Computed values

Within HISS, C on O's site with added H near the interface of amorphous HfO2 on amorphous InGaZnO4 (6.7 Å into the amorphous InGaZnO4 from interface 1) (remark: one site in one model; the glass itself may hold the carrier; the passivant doesn't stay bonded at the defect; a nearby site is lower; a lower state of another sort isn't counted; includes a wider rearrangement of the stack; an unsure charge correction; the same calculation in HSE06 missed its lab check) is found to have a (+7/-1) charge transition level above the VBM of amorphous InGaZnO4 of 3.21 eV. Within TASK, O-deficient site (V_O) with added Se close to the a-Al2O3/a-InGaZnO4 interface (depth in a-InGaZnO4 = 0.2 Å, relative to interface 1) (remark: one site in one model; the passivant doesn't stay bonded at the defect; includes a wider rearrangement of the stack; its depth differs with its charge; the same calculation in HSE06 missed its lab check) is found to have a (+4/+2) charge transition level above the VBM of amorphous InGaZnO4 of 1.29 eV. Within hybrid DFT (HSE06), interstitial O near the interface of amorphous SiO2 on amorphous InGaZnO4 (model 2) (1.1 Å into the amorphous SiO2 from interface 2, bonded to 1 In + 1 O at charge +1, bonded to 3 In at charge -2) (remark: one site in one model; the defect moves or rebonds away from this site; its depth differs with its charge; this method missed its lab check) is found to have a (+1/0) charge transition level above the VBM of amorphous InGaZnO4 of 1.22 eV, an E_CBM(a-InGaZnO4) − ε(+1/0) of 1.40 eV, a (+1/0) charge transition level above the VBM of amorphous SiO2 of 1.96 eV and an E_CBM(a-SiO2) − ε(+1/0) of 5.51 eV.